First-principles data

ZrRuS in F-43m, #216
functional: PET-OMat-S (machine-learned potential)
E_form: -0.56 eV per atom